{"compound": "film of Ni(001) on ZnAl2O4(001)", "method": "r2SCAN+rVV10", "interlayer distance at the interface [Å]": 2.12}
{"compound": "Pd(001) on BeAl2O4(100) (olivine structure)", "method": "r2SCAN+rVV10", "interlayer distance at the interface [Å]": 1.83}
{"compound": "film of Rh(001) on corundum-structured Ga2O3(01−12)", "method": "r2SCAN+rVV10", "interlayer distance at the interface [Å]": 1.73}
{"compound": "film of Mg(0001) on Ta-terminated ε-TaN-structured TaN(0001)", "method": "r2SCAN+rVV10", "interlayer distance at the interface [Å]": 2.26}
{"compound": "film of Pt(001) on C54-structured TiSi2(001)", "method": "r2SCAN+rVV10", "interlayer distance at the interface [Å]": 1.60}
{"compound": "CoAl(110) on LaScO3(001) (orthorhombic perovskite structure)", "method": "r2SCAN+rVV10", "interlayer distance at the interface [Å]": 1.95}
{"compound": "film of CuPd(110) on TiO2-terminated SrTiO3(001)", "method": "r2SCAN+rVV10", "interlayer distance at the interface [Å]": 2.11}
{"compound": "film of Rh(111) on zinc blende-structured BN(110)", "method": "r2SCAN+rVV10", "interlayer distance at the interface [Å]": 1.98}
{"compound": "film of Cu3Au(111) on BiOCl(001)", "method": "r2SCAN+rVV10", "interlayer distance at the interface [Å]": 2.69}
{"compound": "Pd(001) on NaF(110) (rock salt structure)", "method": "r2SCAN+rVV10", "interlayer distance at the interface [Å]": 2.40}
{"compound": "Au(001) on Al-ended V2AlC(0001) (211 MAX structure)", "method": "r2SCAN+rVV10", "interlayer distance at the interface [Å]": 2.02}
{"compound": "film of CuZn(110) on BAs(110)", "method": "r2SCAN+rVV10", "interlayer distance at the interface [Å]": 2.01}
{"compound": "film of Ga(010) on Si-terminated La2SiO5(010)", "method": "r2SCAN+rVV10", "interlayer distance at the interface [Å]": 1.66}
{"compound": "film of Pt(111) on ZrSiO4(100)", "method": "r2SCAN+rVV10", "interlayer distance at the interface [Å]": 2.00}
{"compound": "film of Cd(0001) on Li2CO3(001)", "method": "r2SCAN+rVV10", "interlayer distance at the interface [Å]": 2.99}
{"compound": "Re(0001) on TiSi2(001) (C49 structure)", "method": "r2SCAN+rVV10", "interlayer distance at the interface [Å]": 1.88}
{"compound": "film of CuPd(110) on SrF2(111)", "method": "r2SCAN+rVV10", "interlayer distance at the interface [Å]": 2.31}
{"compound": "film of AgMg(110) on tetragonal zirconia-structured ZrO2(101)", "method": "r2SCAN+rVV10", "interlayer distance at the interface [Å]": 1.97}
{"compound": "Ag(001) on C(0001) (graphite structure)", "method": "r2SCAN+rVV10", "interlayer distance at the interface [Å]": 3.19}
{"compound": "film of Cd(0001) on Na2O(111)", "method": "r2SCAN+rVV10", "interlayer distance at the interface [Å]": 2.75}
{"compound": "film of Nb(110) on LiYF4(112)", "method": "r2SCAN+rVV10", "interlayer distance at the interface [Å]": 2.09}
{"compound": "film of Au(111) on Ti-terminated Ti2AlN(0001)", "method": "r2SCAN+rVV10", "interlayer distance at the interface [Å]": 2.15}
{"compound": "film of Ta(110) on WO3(001)", "method": "r2SCAN+rVV10", "interlayer distance at the interface [Å]": 0.98}
{"compound": "film of Ag(111) on layered boron nitride-structured BN(0001)", "method": "r2SCAN+rVV10", "interlayer distance at the interface [Å]": 3.40}